First-principles data

crystal, symmetry, system, method, result
MoZnInF₆, "P312, trigonal", -, PBEsol+DMFT, maximum dynamically screened moment of a d shell in the paramagnetic state 2.873 Bohr magnetons; largest instantaneous d-shell magnetic moment 2.967 Bohr magnetons
MgCd₂O₃(010) surface, "Cc, monoclinic", 5.2 Å thick layer, HISS, ionization energy 6.9 eV
La₂IrRhP₂O₂, "P4̄m2, tetragonal", "molybdenum on the rhodium site (Mo_Rh), sublattice concentration 1/4", PBEsol, electronic density of states near the Fermi level (within about 0.4 eV) 0.262 states/eV per atom
Sr₂Pd₃Ge, "R3̄m, rhombohedral", -, r2SCAN+SOC, electronic density of states near the Fermi level (within about 0.4 eV) 0.407 states/eV per atom